{"formula": "P63/mmc C(0001) on P-3m1 Mg3Sb2(10-11)", "xc": "r2SCAN+rVV10", "shortest distance across [Å]": 2.92, "interface dipole [eV]": 0.443}
{"formula": "Im-3m Na(100) on P42/mnm ZnSb2O6(100)", "xc": "r2SCAN+rVV10", "shortest distance across [Å]": 2.15, "interface dipole [eV]": -3.48}
{"formula": "Fm-3m AgBr(100) on Pm-3m SrZrO3(100)", "xc": "r2SCAN+rVV10", "shortest distance across [Å]": 2.32, "interface dipole [eV]": 2.09}
{"formula": "Fm-3m NiSi2(111) on P42/mnm SnO2(100)", "xc": "r2SCAN+rVV10", "shortest distance across [Å]": 1.66, "interface dipole [eV]": -1.71}
{"formula": "Fm-3m BaF2(111) on Fd-3m Si(111)", "xc": "r2SCAN+rVV10", "shortest distance across [Å]": 1.74}
{"formula": "hexagonal C(0001) on top of MoO3(100)", "xc": "r2SCAN+rVV10", "shortest distance across [Å]": 2.88, "interface dipole [eV]": -2.49}
{"formula": "Fm-3m Au(100) on I41/amd ZrSiO4(110)", "xc": "r2SCAN+rVV10", "shortest distance across [Å]": 2.37, "interface dipole [eV]": 0.368}
{"formula": "Im-3m Cr(100) on Fd-3m C(111), fit 2", "xc": "r2SCAN+rVV10", "shortest distance across [Å]": 2.09}
{"formula": "Al(100) on top of ZnGa2O4(100), coincidence cell 2", "xc": "r2SCAN+rVV10", "shortest distance across [Å]": 1.79}
{"formula": "WTe2(001) on top of SnS2(0001)", "xc": "r2SCAN+rVV10", "shortest distance across [Å]": 3.71, "interface dipole [eV]": -0.634}
{"formula": "hexagonal Co(0001) on top of GaF3(0001)", "xc": "r2SCAN+rVV10", "shortest distance across [Å]": 1.98, "interface dipole [eV]": -1.53}
{"formula": "NiSb2(110) on top of MoO3(100)", "xc": "r2SCAN+rVV10", "shortest distance across [Å]": 1.95, "interface dipole [eV]": -1.87}
{"formula": "TiRe(100) on top of Ba2OTe(001)", "xc": "r2SCAN+rVV10", "shortest distance across [Å]": 2.93, "interface dipole [eV]": 2.34}
{"formula": "cubic La(111) on top of Ag3AsS4(010)", "xc": "r2SCAN+rVV10", "shortest distance across [Å]": 2.69, "interface dipole [eV]": -1.84}
{"formula": "Ta2Ni(110) on top of Ge2ON2(110)", "xc": "r2SCAN+rVV10", "shortest distance across [Å]": 2.09, "interface dipole [eV]": -0.749}
{"formula": "Ti3AlN(100) on top of MgO(100), coincidence cell 2", "xc": "r2SCAN+rVV10", "shortest distance across [Å]": 2.33, "interface dipole [eV]": 2.04}
{"formula": "Nb5Se4(110) on top of AgInS2(110)", "xc": "r2SCAN+rVV10", "shortest distance across [Å]": 2.41, "interface dipole [eV]": -1.30}
{"formula": "PtTe(0001) on top of NaTmS2(0001)", "xc": "r2SCAN+rVV10", "shortest distance across [Å]": 3.25, "interface dipole [eV]": 1.50}
{"formula": "hexagonal NbN(10-10) on top of SrTe(100)", "xc": "r2SCAN+rVV10", "shortest distance across [Å]": 2.98, "interface dipole [eV]": 1.12}
{"formula": "PtCoO2(01-12) on top of monoclinic Ga2O3(100)", "xc": "r2SCAN+rVV10", "shortest distance across [Å]": 1.93, "interface dipole [eV]": 0.303}
{"formula": "Au(111) on top of SrO(100)", "xc": "r2SCAN+rVV10", "shortest distance across [Å]": 2.73, "interface dipole [eV]": 2.06}
{"formula": "Ag(110) on top of CsBr(110)", "xc": "r2SCAN+rVV10", "shortest distance across [Å]": 2.94, "interface dipole [eV]": 1.35}
{"formula": "Ag(111) on top of La2Hf2O7(110)", "xc": "r2SCAN+rVV10", "shortest distance across [Å]": 2.28, "interface dipole [eV]": 1.13}
{"formula": "ZrSi(010) on top of cubic ZnS(100)", "xc": "r2SCAN+rVV10", "shortest distance across [Å]": 2.58, "interface dipole [eV]": -0.321}
{"formula": "ZrTe3(001) on top of Ge(110), coincidence cell 2", "xc": "r2SCAN+rVV10", "shortest distance across [Å]": 3.01, "interface dipole [eV]": -0.0425}
{"formula": "BiOI(001) on top of ZnAl2O4(100)", "xc": "r2SCAN+rVV10", "shortest distance across [Å]": 2.88, "interface dipole [eV]": -0.992}
{"formula": "Ti2AlC(0001) on top of ZnO(10-10)", "xc": "r2SCAN+rVV10", "shortest distance across [Å]": 2.04, "interface dipole [eV]": 0.218}
{"formula": "MoP(0001) on top of ZnO(0001)A", "xc": "r2SCAN+rVV10", "shortest distance across [Å]": 2.06, "interface dipole [eV]": -0.584}
{"formula": "Fm-3m ScSe(100) on Fm-3m Rb2S(111)", "xc": "r2SCAN+rVV10", "shortest distance across [Å]": 3.48, "interface dipole [eV]": 0.725}
{"formula": "Ti(0001) on top of Bi2TeO6(111)", "xc": "r2SCAN+rVV10", "shortest distance across [Å]": 1.86, "interface dipole [eV]": 0.440}
{"formula": "RuB2(110) on top of SnO2(110), coincidence cell 2", "xc": "r2SCAN+rVV10", "shortest distance across [Å]": 1.44, "interface dipole [eV]": -0.589}
{"formula": "TaSb2(001) on top of monoclinic ZrO2(11-1)", "xc": "r2SCAN+rVV10", "shortest distance across [Å]": 2.05, "interface dipole [eV]": -0.128}